Ge4STe3 (Cm, no. 8), phosphorus substituting for tellurium (PTe) (site 1 of 4), substitution level 1/12 / MACE-MPA-0 (machine-learned potential) / substitution energy 0.64 eV
CsCl2 (I4/mmm, no. 139), barium substituting for cesium (BaCs), substitution level 1/10 / MACE-MPA-0+D3(BJ) (machine-learned potential) (remark: doubtful: the cell's symmetry or starting geometry may have kept it from a lower structure) / substitution energy -3.15 eV
Ti3IrRhIn3 (P3, no. 143), platinum substituting for rhodium (PtRh), substitution level 1/6 / r2SCAN / substitution energy -0.31 eV
HfPtSi (Pnma), Fe substituting for Pt, 1 in 8 / PBEsol (remark: doubtful) / substitution energy 1.10 eV
AuSbTe2 (Cmmm, no. 65), iodine substituting for tellurium (ITe), substitution level 1/16 / r2SCAN / substitution energy 0.29 eV
MnP-type PtSi, palladium substituting for silicon (PdSi), substitution level 1/16 / HSE06 (remark: doubtful: it includes the strain energy of another functional's geometry) / substitution energy -0.13 eV
Cd3Zn4S3Te4 (R3m, no. 160), selenium substituting for sulfur (SeS) (site 2 of 3), substitution level 1/9 / WC (remark: doubtful: it includes the strain energy of another functional's geometry) / substitution energy 0.17 eV
Sc4IrBi2 (C2/c, no. 15), platinum substituting for iridium (PtIr), substitution level 1/4 / HSE06 / substitution energy -0.50 eV